First-principles data

| crystal | space group | system | method | formation energy with the Fermi level at midgap [eV] |
|---|---|---|---|---|
| filled skutterudite Fe4CeP12 | - | arsenic at the phosphorus position, in the growth that favours it most | r²SCAN with HSE06 band edges | 0.20 |
| ZnSnSbAs | Cc | Pr on Zn's site, in the growth that favours it most | r²SCAN+rVV10 with HSE06 band edges | 2.42 |